When the reaction SbH3(g) → SbH2* + H* (dissociative adsorption) at the two atoms of one dimer (bare Ge and bare Ge) on clean Ge(001)-2×1 (2.56 nm² cell) is calculated with r2SCAN+rVV10, the Sb-Ge bond length of the newly formed bond in the product is 2.65 angstrom and the H-Ge bond length of the newly formed bond in the product is 1.54 angstrom.